Simulation summary

| compound | symmetry | system | method | remark | result |
|---|---|---|---|---|---|
| Ra2GeO4 | I4/mmm | (001) surface, 6.7 Å film | HSE12s | - | computed smallest direct gap 3.071 eV |
| (1 1 1) cubic As1 Ni2 surface | Fm-3m | d_slab = 12.5 Å | HSE | doubtful: it includes the strain energy of another functional's geometry | surface energy 0.85 J/m² |
| tetragonal Al6 Co1 Ni2 Ru3 | I4/mmm | neutral ruthenium-on-aluminum antisite (8-fold site), pure-element reservoirs, 24-atom supercell | LDA | doubtful: it includes the strain energy of another functional's geometry | formation energy 2.85 eV |
| K2UO4 | I4/mmm | - | r²SCAN0 | - | computed widest gap near the Fermi level 5.016 eV; computed gap between filled and empty levels 5.016 eV |
| (1 1 0) tetragonal Al5 Rh4 Ru1 surface | P4/mmm | d_slab = 8.4 Å | r²SCAN | - | work function 4.79 eV |
| Mn2CoAl | F-43m | Ru substituting for Co, 1 in 8 | GGA-PBEsol | doubtful | net spin moment of the cell 15.09 μB; largest spin moment on one atom 2.490 μB |
| tetragonal Al5 Hf1 Rh2 | I4/mmm | - | PET-MAD-S 1.6 (machine-learned potential) | - | elastic constant C44 74.75 GPa; Poisson's ratio (Hill average) 0.240; longitudinal speed of sound in a polycrystal 5.781 km/s; transverse speed of sound in a polycrystal 3.382 km/s; elastic Debye temperature 449.9 K |
| tetragonal Cd1 Pb4 S5 | I4 | - | GGA-PBEsol | - | computed band gap 0.76 eV |